With r2SCAN, we obtain for the (001) surface of Sr-åkermanite (Sr2MgSi2O7) in P-421m an E_surf of 1.17 J m⁻².
Calculations on Sc8Se3S4 in No. 12 with linear response in r2SCAN yield an electron-phonon coupling constant λ of 0.40.
With an optimally tuned hybrid (PBE-based, with a spin-orbit correction), we obtain for ZnAl2GeN4 in No. 31 a calculated lowest direct band gap minus fundamental band gap from the optimally tuned hybrid of 0.00 eV.
Calculations on MoAlGe in No. 153 with r2SCAN yield a crystallographic density D_x of 7.26 g/cc, an energy above the convex hull of competing phases of -12 meV atom⁻¹, a cohesive energy of 4.63 eV atom⁻¹ and a D(E_F) of 0.65 per eV per atom.
Calculations on Fe2Co3Al in No. 164 with r2SCAN yield a maximum local moment m_max of 3.00 μ_B, a saturation magnetisation μ_0M_s of 1.71 T, a magnitude of the spin polarisation of the Fermi-level density of states of 100 % and a ferromagnetic stabilization energy relative to the lowest competing magnetic order of 142 meV per magnetic atom.
Calculations on In3VO6 in No. 73 with r2SCAN+U yield a maximum local moment m_max of 1.58 μ_B, a saturation magnetisation μ_0M_s of 0.00 T and a ferromagnetic stabilization energy relative to the lowest competing magnetic order of -2.8 meV per magnetic atom.
Calculations on Ni2V8O15 in No. 15 with r2SCAN+U yield an E_f of -2.29 eV atom⁻¹.
Calculations on Mg2Nb2O7 in C2/m with PBEsol, harmonic yield a PBEsol frequency of the lowest zone-center optical mode (imaginary given as negative) of 37 cm-1, a highest Γ-point phonon frequency without LO-TO splitting (PBEsol) of 909 cm-1, a PBEsol-calculated frequency of the lowest-lying cell-doubling phonon (negative for an unstable mode) of 25 cm-1, a largest imaginary phonon frequency from PBEsol (shown as negative, 0 if none) of 0 cm-1, an upper edge of the PBEsol phonon spectrum of 994 cm-1 and a PBEsol mean phonon frequency ⟨ω⟩ of 364 cm-1.
Calculations on AgCd2BO4 in No. 121 (wavelength: 355, thickness: 2000, diameter: 50, bias: 3, gap: HSE06, bands: semilocal, electron mobility: 174) with a photodiode's simulation (drift-diffusion from r2SCAN and HSE06, with an input set by hand) (remark: with an input set by hand) yield a photodiode 3 dB bandwidth of 6.05 GHz, a quantum efficiency η at λ = 355 nm of 100 %, a bandwidth × quantum efficiency of 6.05 GHz and a saturation current density J_sat of 309.4 A/cm².
With HSE06, we obtain for LuGaO3 in No. 185 a magnetic moment of 0.00 μ_B/atom.
With r2SCAN, we obtain for a (102) slab of SrAlGeF in No. 129 an ionization potential (IP) of 3.14 eV.
With r2SCAN+rVV10, we obtain for In3SbTe3 in Cm a crystallographic density D_x of 5.60 g/cc, an energy above the convex hull of competing phases of 29 meV atom⁻¹ and a cohesive energy of 2.95 eV atom⁻¹.